Calculated properties

* Si3C2Sn(11-20) in P3m1, 5.3 Å thick layer: rev-vdW-DF2 computed band gap 0.0 eV
* WCo2 in Fd-3m: DFT-r2SCAN computed band gap 0.0 eV
* Cd2TeSe in P-4m2: PBE0@PBE computed band gap 1.8 eV
* Hf3Ge3N4O6 in Amm2: DFT (LDA) computed band gap 1.0 eV